Computed values

r2SCAN predicts that NaBa4Lu3H6O6 (R-3c) has an E_f of -2.12 eV atom⁻¹.
r2SCAN gives Ru3Pt (Pmma) an E_f of 0.03 eV atom⁻¹.
rev-vdW-DF2 predicts that AuGa₆Br₆Cl₅ (P1, #1) has an E_f of -0.80 eV atom⁻¹.
r2SCAN predicts that PtGeSe (P2₁3, #198) has an E_f of -0.59 eV atom⁻¹.
r2SCAN gives BaNi₂(AsO₄)₂ (R3̄, #148) an E_f of -1.75 eV atom⁻¹.
r2SCAN predicts that KZrNTe (P4/nmm, #129) has an E_f of -1.34 eV atom⁻¹.
r²SCAN+rVV10 gives KNaSr3Ir8Si8 (P4/nmm) an E_f of -0.81 eV atom⁻¹.
r2SCAN gives Nd₃Ac₅O₁₂ (P3m1, #156) an E_f of -3.59 eV atom⁻¹.
r2SCAN gives Y₇Th₂C₃N₃F₆ (P3m1, #156) an E_f of -2.42 eV atom⁻¹.
r²SCAN+U predicts that YVO4 (I41/amd) has an E_f of -3.22 eV atom⁻¹.
r²SCAN+U gives AcGaO₃ (R3̄c, #167) an E_f of -3.05 eV atom⁻¹.
r2SCAN gives La₂B₈O₁₅ (P2/c, #13) an E_f of -2.90 eV atom⁻¹.
r2SCAN predicts that Zr₂O₃S (P2₁, #4) has an E_f of -3.17 eV atom⁻¹.
r2SCAN gives CoSbS (Pbca) an E_f of -0.37 eV atom⁻¹.
r²SCAN+rVV10 gives Ta₂PdSe₆ (Cc, #9) an E_f of -0.77 eV atom⁻¹.
r2SCAN predicts that Sc₂₃GeSe₂₄S₂₄ (P1, #1) has an E_f of -1.63 eV atom⁻¹.
r2SCAN gives ScTiCo₂Si₂ (P2₁/c, #14) an E_f of -0.76 eV atom⁻¹.
r2SCAN predicts that CeThO₄ (R3̄m, #166) has an E_f of -3.95 eV atom⁻¹.
r2SCAN predicts that half-Heusler NbRuSb (F-43m) has an E_f of -0.53 eV atom⁻¹.
HSE06 gives Pb2ScNbO6 (R3) an E_f of -2.34 eV atom⁻¹.
r2SCAN predicts that LiSr3GaAs2S2 (P2/m) has an E_f of -1.62 eV atom⁻¹.
r2SCAN predicts that BaNi₃₀N₆ (Cmmm, #65) has an E_f of 0.04 eV atom⁻¹.
HSE06 predicts that Zn4Be6Ge3Si7N20 (P21) has an E_f of -0.92 eV atom⁻¹.
r²SCAN+rVV10 gives CsK₃MgBr₆ (R3̄c, #167) an E_f of -1.91 eV atom⁻¹.